Calculated properties

Q: What does r2SCAN+rVV10 give for a Ni(111)/AlInN2(010) [wurtzite (10-10)] stack (remark: this method failed a lab check: work of separation)?
A: The work of separation per unit area is 2.61 J m⁻².

Q: What does r2SCAN+rVV10 give for P42/mnm CrO2(110) on P21/m MoTe2(001)?
A: The work of separation per unit area is 0.529 J m⁻², the shortest distance across the interface is 2.69 Å and the contact potential difference Φ(CrO2) − Φ(MoTe2) is 1.49 eV.

Task: estimate the r2SCAN+rVV10 result for a K(111)/Al(111) stack.
Answer: work of separation per unit area 0.723 J m⁻², shortest distance across the interface 3.30 Å and contact potential difference Φ(K) − Φ(Al) -1.88 eV

Q: What does r2SCAN+rVV10 give for a TaVO5(100)/MnS(100) stack?
A: The work of separation per unit area is 0.320 J m⁻², the shortest distance across the interface is 2.09 Å and the interfacial dipole is 0.937 eV.

Q: What does r2SCAN+rVV10 give for a K2SiF6(111)/MoSe2(0001) stack?
A: The work of separation per unit area is 0.221 J m⁻², the shortest distance across the interface is 3.31 Å and the interfacial dipole is -0.349 eV.

Task: estimate the r2SCAN+rVV10 result for P63/mmc Ti(10-11) on I4/mcm BaTe2(101), fit 2 (remark: this method failed a lab check: work of separation).
Answer: work of separation per unit area 2.52 J m⁻²

Task: estimate the r2SCAN+rVV10 result for a cubic GaN(110)/CdTe(110) stack.
Answer: work of separation per unit area 0.894 J m⁻², shortest distance across the interface 2.26 Å and interfacial dipole 0.173 eV

Q: What does r2SCAN+rVV10 give for a δ-NbN(100)/Ca2PI(10-14) stack (remark: this method failed a lab check: work of separation)?
A: The work of separation per unit area is 0.761 J m⁻².

Q: What does r2SCAN+rVV10 give for P21/m HfSe3(10-1) on R-3m RbTmO2(10-14)?
A: The work of separation per unit area is 0.519 J m⁻², the shortest distance across the interface is 1.94 Å and the interfacial dipole is 2.05 eV.

Task: estimate the r2SCAN+rVV10 result for a LaSe(100)/Ag2SiS3(001) stack (remark: this method failed a lab check: work of separation).
Answer: work of separation per unit area 1.05 J m⁻²

Q: What does r2SCAN+rVV10 give for a BaCu2O2(001)/Ge(100) stack?
A: The work of separation per unit area is 1.55 J m⁻², the shortest distance across the interface is 1.88 Å and the interfacial dipole is -2.07 eV.

Q: What does r2SCAN+rVV10 give for a BeTe(110)/AlInP2(112) [zincblende (110)] stack?
A: The work of separation per unit area is 1.57 J m⁻², the shortest distance across the interface is 2.14 Å and the interfacial dipole is 0.00654 eV.

Q: What does r2SCAN+rVV10 give for a Dy2O2Te(101)/MgBr2(0001) stack?
A: The work of separation per unit area is 0.312 J m⁻², the shortest distance across the interface is 3.17 Å and the interfacial dipole is 0.316 eV.

Task: estimate the r2SCAN+rVV10 result for an InGaSb2(100) [zincblende (110)]/AgGaTe2(101) stack.
Answer: work of separation per unit area 0.553 J m⁻², shortest distance across the interface 2.64 Å and interfacial dipole -0.279 eV

Q: What does r2SCAN+rVV10 give for Pm-3m HfRu(110) on P63/mmc Pm(0001)?
A: The work of separation per unit area is 3.09 J m⁻², the shortest distance across the interface is 2.73 Å and the contact potential difference Φ(HfRu) − Φ(Pm) is 1.15 eV.

Q: What does r2SCAN+rVV10 give for Fm-3m Na2S(111) on Fd-3m Si(110), fit 4?
A: The work of separation per unit area is 0.288 J m⁻², the shortest distance across the interface is 2.95 Å and the interfacial dipole is -1.30 eV.